LAK gives neutral interstitial Sr in IrMgSrO6 (space group P312, trigonal) (supercell size: 27 atoms) a density of electronic states g(E) within roughly 0.4 eV on either side of the Fermi level of 0.622 states/eV per atom.
HSEsol predicts that a substitutional Cu impurity at the Ni site (site 6 of 6) in Ni6Pt3Co5 (space group P3m1, trigonal) (16.7% Cu-doped) has a density of electronic states g(E) within roughly 0.4 eV on either side of the Fermi level of 0.371 states/eV per atom, a spin polarization P close to the Fermi level of -34.19 %, a net spin magnetisation per cell of 15.17 Bohr magnetons and a maximum local spin moment of 2.206 Bohr magnetons.
r²SCAN gives the (10-10) facet of Al3CuY2 (space group P63/mmc, hexagonal) (t_film = 14.3 Å) an E_vac − E_F of 3.16 eV.
r²SCAN gives a neutral Ca-on-Ag antisite defect in AgCa2 (space group Pnma, orthorhombic) (supercell size: 24 atoms) a density of electronic states g(E) within roughly 0.4 eV on either side of the Fermi level of 0.821 states/eV per atom.
r2SCAN+rVV10 gives a neutral B interstitial defect in CoZr6As2 (space group P31m, trigonal) (27-atom supercell, referenced to the pure elements) a formation energy of -0.01 eV.
r²SCAN predicts that a neutral Sn-on-Se antisite defect (next to 1 Ca and 5 Sn) in Sn3CaSe4 (space group Cmmm, orthorhombic) (supercell size: 32 atoms) has an average displacement of first-nearest-neighbor atoms away from the defect site of -0.020 angstrom and a maximum host-atom displacement of 0.107 angstrom.
GGA-PBEsol predicts that a neutral Pt-on-Se antisite (next to 2 Pt and 1 Te) in a sheet of PtTeSe4 (36-atom cell) (remark: doubtful) has an IP of 5.01 eV.
r²SCAN predicts that a neutral Cu interstitial defect in WNbSi3C5 (space group P3m1, trigonal) (supercell size: 40 atoms) (remark: doubtful: the cells may differ in a second way, such as a distortion that only some of them made, so their differences needn't come from the stated change) has a maximum host-atom displacement of 1.493 angstrom.